Simulation summary

r2SCAN meta-GGA gives rutile MgF2 [P42/mnm] (-1.6% biaxial strain in the (001) plane) a calculated band gap of 7.91 eV. Experiment gives unstrained MgF2 (P42/mnm) a band gap of 12.0 eV.
GGA-PBEsol gives Co3Fe [Pmm2, orthorhombic] a net moment of 1.81 μB per atom.
optB86b-vdW predicts that SnTe2O6 [Pa-3] (remark: doubtful: it includes the strain energy of another functional's geometry) has an energy of formation of -1.36 eV per atom.
HSE06@PBE gives ferroelectric lithium niobate (sheared by +6.75% between the [1-100] and [0001] axes) a calculated smallest direct gap of 5.329 eV. When unstrained LiNbO3 (R3c) is measured, the smallest direct gap is 4.3 eV (single crystal, 298 K, direct transition).